DFT results

the aqueous equilibrium [Ge(OH)6]²⁻ + C2H6O2 ⇌ [Ge(C2H4O2)(OH)4]²⁻ + 2 H2O, ligand, in any protonation state: ethylene glycol by r2SCAN-D4/SMD//B3LYP-D4 with no outer waters (remark: not checked against measurements, and ωB97M-V/SMD's mean absolute error on binding constants is 9.3 log units) → logarithmic equilibrium constant log K at 25 °C 3.8
dimerized Ge(100) (2×1) with a single Cl chemisorbed on every dimer atom, one impact of a neutral 25 eV Ar atom, incidence normal to the surface, impact site 0.1 Å from the uppermost Ge atom, passing 0.70 Å from Cl sitting 2.0 Å above the top and 0.10 Å from Ge sitting at the top, target at 0 K by r2SCAN meta-GGA (remark: not checked against measurements; not converged with the k-mesh; one trajectory, not a mean) → energy of the relaxed post-impact slab and all outgoing species at rest, relative to the initial slab plus the isolated projectile 6.12 eV
gas-phase ligand exchange Ru(EtCp)(dmpd) + AlCl3 → Ru(EtCp)Cl + Al(dmpd)Cl2, dmpd: 2,4-dimethylpentadienyl by r2SCAN-D4//ωB97X-D3(BJ) (remark: not checked against measurements) → enthalpy of the singlet transition state for step 1 of 2 relative to the separated reactants at 298 K -38.6 kJ/mol
subsurface oxygen occupying an interstitial position in Rh(100), O coverage 5.2 atoms/nm² (3 per cell), most weakly bound atom at its most stable subsurface site within 2.15 Å of the surface, the rest staying adsorbed by BEEF-vdW on rescaled rev-vdW-DF2 geometries (remark: the same calculation in rev-vdW-DF2 missed its lab check on pure metals) → energy relative to the adsorbed state O* 1.29 eV
reaction Ru(dmbd)(CO)3* → Ru(CH3C(CH2)C(CH2)CH2)(CO)3* + H* on Al-terminated RuAl(100) precovered with 4.3 C2H5 per nm², 1.61 nm² cell, dmbd: 2,3-dimethylbutadiene by rev-vdW-DF2 (remark: this method missed its lab check on clean surfaces' barriers; it binds differently on the clean surface) → transition-state energy relative to that on the clean surface, both referenced to the gas phase 1.76 eV
clean (11̄02) facet of α-phase Al₂O₃, ordered monolayer of the amine C8H19N (R-NH2 → RNH2*, R = octyl), areal density 2.74 nm⁻², 2-molecule supercell by BEEF-vdW on rev-vdW-DF2 geometries (remark: not checked against measurements) → average reaction energy per adsorbate (uncoated surface and gas as reference, negative = favourable) -1.87 eV
dinickel silicide (Pnma), vanadium diffusing by the vacancy mechanism, at a Ni lattice site with a paired Ni vacancy, cell axes ordered b < a < c by optB86b-vdW on r2SCAN geometries (remark: not checked against measurements) → binding energy of the solute–vacancy pair (positive values mean binding) 0.13 eV
hexagonal La2O3 (P-3m1), N on O's site next to Si on La's site, in its lowest form at each charge by HSE06 hybrid DFT (remark: not checked against measurements) → (2+/0) CTL above the VBM 2.07 eV, pressure derivative of the (+2/0) level position above the valence-band maximum 2 meV/GPa, pressure dependence of the (+2/0) level depth below EC, d(EC − ET)/dP 3 meV/GPa
amorphous In-Ga-Zn-O (In:Ga:Zn = 1:4:1), Ga atom (bonded to 4 O; 3.76 Å from the defect) at an O vacancy holding one H (charge +1; as H on metal; the missing O was bonded to 2 Ga and 1 Zn; nearest metals Ga at 1.7 Å, Ga at 2.2 Å, Zn at 2.7 Å, Ga at 2.9 Å and Ga at 3.5 Å) by r2SCAN meta-GGA (remark: not checked against measurements; a learned potential made the glass; without the cell's charged background, about 0.2 eV higher per unit of positive charge; with the core hole its sign may differ) → initial-state Ga 1s binding energy relative to the average for gallium in the defect-free film 0.20 eV, initial-state ΔBE(Ga 1s) vs. the same atom without the defect 0.03 eV
OOH on Ru(0001) with 5.9 preadsorbed CH₃ per nm², A = 1.02 nm² by r2SCAN+rVV10//rev-vdW-DF2 (remark: the same calculation in rev-vdW-DF2 missed its lab check on clean surfaces; an adsorbed state may be short-lived) → formation energy ΔEf with respect to gaseous H₂O and H₂ 3.26 eV
Al₀.₇₅Sc₀.₂₅N:Be,O (layered hexagonal, planarity enforced, Be = 8.33% of cations, O = 8.33% of anions), cell and ions relaxed to zero stress, single Al₃₂Sc₁₂Be₄N₄₄O₄ SQS cell by r2SCAN+rVV10 → effective number of nearest neighbors of N 4.3, mean interatomic distance from N to its bonded neighbors 1.965 Å, effective number of nearest neighbors of O 2.6, mean interatomic distance from O to its bonded neighbors 1.833 Å
wurtzite zinc oxide, defect pair of a N dopant on an O site and a Na dopant on a Zn site, lowest-energy structure taken separately for each charge by r2SCAN meta-GGA (remark: its two charges lie on unlike sites or axes; not checked against measurements) → (2+/−) CTL above the VBM 0.05 eV, pressure derivative of the (+2/-1) level position above the valence-band maximum -41 meV/GPa, pressure dependence of the (+2/-1) level depth below EC, d(EC − ET)/dP 51 meV/GPa
Ga₂O₃ (amorphous), O atom (bonded to 3 Ga; 2.94 Å from the defect) at interstitial H (charge -1; as a hydroxyl; nearest metals Ga at 2.5 Å, Ga at 2.5 Å, Ga at 2.7 Å, Ga at 2.9 Å and Ga at 3.1 Å) by r2SCAN meta-GGA (remark: not checked against measurements; a learned potential made the glass; metals trap two of the electrons; without the cell's charged background, about 0.2 eV higher per unit of positive charge; with the core hole its sign may differ) → initial-state O 1s binding energy relative to the average for oxygen in the defect-free film -0.01 eV, initial-state ΔBE(O 1s) vs. the same atom without the defect -0.27 eV
polar o-ZrO₂ co-doped on the cation sublattice with Al (6.25%) and Ta (6.25%), uniform cation-plane-crossing switching path through Pbcm (oxygen crosses), (001) film, ε_biax = -2%, one quasirandom Zr₂₈Al₂Ta₂O₆₄ cell by r2SCAN+rVV10 (remark: this method missed its lab check; real films switch at far lower fields) → intrinsic coercive field for forward switching, from the steepest slope of the energy path 12.1 MV/cm, intrinsic coercive field from max. dE/dP along the path, backward switching 13.2 MV/cm
bixbyite indium oxide (Ia3̄), defect pair of an Al dopant on an In site and a Zn dopant on an In site, charge 0, spin 1/2, on the In site with 6 O at a mean 2.18 Å and the In site with 6 O at a mean 2.19 Å, about C1 symmetry, nucleus: In with 6 O at 2.13 to 2.27 Å, 4.89 Å from the atom with the most spin by r2SCAN on HSE06 geometries (remark: a lower, rearranged state exists; the sign means little, as η is near 1) → quadrupolar coupling constant CQ of ¹¹⁵In -91.9 MHz
Ni vacancy on Al-terminated D513 Ni2Al3(10-11), most stable termination, unreconstructed by RPBE (remark: the same calculation in r2SCAN missed its lab check on pure metals' adatoms; a lower path may exist) → migration energy perpendicular to [010] 1.77 eV, ΔEf + ΔEm for diffusive transport perpendicular to [010], stoichiometric crystal at 300 °C 2.09 eV
reaction AlH3(N(CH3)3)* → AlH3* + N(CH3)3* on Al/Sc-terminated Al3Sc(111) precovered with 3.0 (Cp) per nm², A = 2.03 nm² by RPBE//rev-vdW-DF2 (remark: may include a further rebuilding of the surface; no saddle was found on the path; the clean surface's cell may differ in width) → change in energy of the proposed path's highest point on going from the clean to the covered surface, both measured from the gas 0.57 eV
Zn+Si co-substituted rocksalt Al₀.₇₅Sc₀.₂₅N (cation-site fractions: 4.17% Zn, 4.17% Si), cell and ions relaxed to zero stress, single Al₃₂Sc₁₂Si₂Zn₂N₄₈ SQS cell by r2SCAN meta-GGA (remark: not checked against measurements) → lattice constant a 4.179 Å
Ir (Fm-3m), cleavage through a sheet of Si on Ir sites in the (111) plane, 3.91 Si per nm² or 1 per 4 primitive cells of the plane, neutral cell, cut between atomic planes 2.22 Å apart by r2SCAN meta-GGA (remark: not checked against measurements) → relaxed work of separation W_sep (both surfaces combined) 4.63 J/m²
SiCl adsorbed on CsCl-type RuSi(110), Ru/Si termination, Si precoverage 14.4 nm⁻², A = 0.97 nm² by optB88-vdW//rev-vdW-DF2 (remark: the same calculation in rev-vdW-DF2 missed its lab check on clean surfaces; the surface itself rearranges; an adsorbed state may be short-lived) → formation energy referenced to gas-phase SiH₄, HCl and H₂ -1.31 eV, weakening of adsorption relative to the clean surface (positive if weaker) 0.14 eV
AlN (101̄0) surface, bare before adsorption, with 8.6 × 10¹⁴ F atoms/cm² adsorbed, cell area 0.93 nm² by HSE06//r2SCAN+rVV10 (remark: a rebuilt layer, which a real surface needn't reach) → valence band edge of the top half of the slab, referenced to the vacuum level -10.07 eV, lowest unoccupied state in the upper half of the slab, referenced to the vacuum level -4.00 eV
pristine TiN (100) facet, surface Ti atom (bonded to 5 N, and to N of the adsorbate; 0.1 Å below the adsorbate-free surface's top heavy atom) beside intact adsorbed HNEtMe, areal coverage of 0.86 per square nanometer by PBEsol ΔSCF on r2SCAN+rVV10 geometries (remark: its lab check passed, but had no case like this; its calibration, in a metal, may not carry over) → Ti 2p3/2 binding energy (referenced to the Fermi level, calibrated to one measured line) 454.88 eV
Gd-substituted polar orthorhombic Hf₀.₅Zr₀.₅O₂ with Gd on 12.5% of cation sites and 3.12% of the O sites vacant to compensate it, uniform cation-plane-crossing switching path through Pbcm (oxygen crosses), (001) film, ε_biax = +2%, one quasirandom Hf₁₄Zr₁₄Gd₄O₆₂ cell by DFT-LDA (remark: not checked against measurements) → barrier height for polarization switching 161.4 meV per formula unit, energy offset of the reversed-polarization state from the starting state, without dopant migration 24.0 meV per formula unit, Ps along c (ΔP/2) 69.1 μC cm⁻²
ZB gallium arsenide, defect pair of an O dopant on an As site and interstitial H, charge +1, spin 1/2, about Cs symmetry, nucleus: As with 4 Ga at 2.45 Å, 6.09 Å from the atom with the most spin, mean of 2 alike by r2SCAN on HSE06 geometries (remark: this charge is never the stable one; the isotropic part lacks core polarization; in a test radical the isotropic part was over 25% off the all-electron value) → ⁷⁵As isotropic hfcc 36.2 MHz, ⁷⁵As dipolar hyperfine coupling A_dip (A∥ = A_iso + 2A_dip) 6.54 MHz